Simulation summary

With r²SCAN+rVV10+SOC, we obtain for NbSn₂ (I4/mmm, #139) an average DOS within approximately ±0.2 eV of the Fermi level of 0.355 states/eV per atom and an average band velocity magnitude at E_F of 6.271 10⁵ m/s.

With r²SCAN, we obtain for AuNiO2 (P63/mmc) an average DOS within approximately ±0.2 eV of the Fermi level of 0.435 states/eV per atom, a spin polarisation of the electronic states near the Fermi level of 74.83 % and a largest single-site spin moment (m_max) of 1.146 Bohr magnetons.

Calculations on RuPd₅ (P-62m, #189) (+3% uniaxial strain along [11-20]) with SCAN+rVV10 yield an average DOS within approximately ±0.2 eV of the Fermi level of 1.784 states/eV per atom, a total energy per atom referenced to zero strain of 7.535 meV/atom and a uniaxial stress (tension positive) of 5.413 GPa.

With PBEsol, we obtain for SrAuIn2Ge (I4mm) (+1% uniaxial strain along [110], other dimensions held) an average DOS within approximately ±0.2 eV of the Fermi level of 0.268 states/eV per atom, a total energy per atom referenced to zero strain of 0.722 meV/atom and a uniaxial stress (tension positive) of 0.927 GPa.

Calculations on Pd₂Sn₃ (P-3m1, #164) (on the lattice of Pd2Ga3) with r²SCAN yield an average DOS within approximately ±0.2 eV of the Fermi level of 0.347 states/eV per atom.

Calculations on Ag₂LaSi₂ (P4/mmm, #123) with LAK yield an average DOS within approximately ±0.2 eV of the Fermi level of 0.402 states/eV per atom.

With PBEsol, we obtain for RhAu₂Zn₄ (I4/mmm, #139) an average DOS within approximately ±0.2 eV of the Fermi level of 0.286 states/eV per atom, a polycrystalline shear modulus in the Voigt-Reuss-Hill approximation of 52.05 GPa, an aggregate Young's modulus Y (VRH) of 138.7 GPa, a C11 of 237.4 GPa, a C12 of 62.46 GPa and a C13 of 113.1 GPa.

With r²SCAN, we obtain for Ba₂AgAu₄As₃ (P-4m2, #115) an average DOS within approximately ±0.2 eV of the Fermi level of 0.296 states/eV per atom.

Calculations on NbPt2 (Immm) (+0.8% biaxial strain in the (001) plane) with SOGGA11 yield an average DOS within approximately ±0.2 eV of the Fermi level of 0.560 states/eV per atom, an average band velocity magnitude at E_F of 6.110 10⁵ m/s, a total energy per atom referenced to zero strain of 2.645 meV/atom and an average in-plane stress (σ_xx + σ_yy)/2 (tensile > 0) of 3.632 GPa.

With HSE06, we obtain for Zr₂NbMoC₃ (R3m, #160) an average DOS within approximately ±0.2 eV of the Fermi level of 0.374 states/eV per atom.

Calculations on Ti₃W (Amm2, #38) with WC yield an average DOS within approximately ±0.2 eV of the Fermi level of 1.592 states/eV per atom and an average band velocity magnitude at E_F of 2.354 10⁵ m/s.

Calculations on BaMn₂SbAs (I4mm, #107) with LDA (remark: not the ground state) yield an average DOS within approximately ±0.2 eV of the Fermi level of 0.789 states/eV per atom, a spin polarisation of the electronic states near the Fermi level of -16.72 % and a largest single-site spin moment (m_max) of 1.911 Bohr magnetons.

With GAM, we obtain for BaPd₂Sn₂ (C2/m, #12) an average DOS within approximately ±0.2 eV of the Fermi level of 0.538 states/eV per atom.

With PBEsol, we obtain for C15 ZrCr2 (Fd-3m) an average DOS within approximately ±0.2 eV of the Fermi level of 0.664 states/eV per atom.

Calculations on TiPtAuLi (I-4m2, #119) (on the lattice of TiPtAuCu) with r²SCAN (remark: doubtful: the average over energy may be far from the value at the Fermi level itself, and can even change the other way) yield an average DOS within approximately ±0.2 eV of the Fermi level of 0.329 states/eV per atom and an average band velocity magnitude at E_F of 2.903 10⁵ m/s.

With PBEsol, we obtain for Mo₃In (Cmmm, #65) an average DOS within approximately ±0.2 eV of the Fermi level of 0.652 states/eV per atom, an average band velocity magnitude at E_F of 4.912 10⁵ m/s, a free-carrier plasma energy averaged over all directions of 5.639 eV and a ρ_0λ averaged over transport directions of 9.017 10⁻¹⁶ Ω m².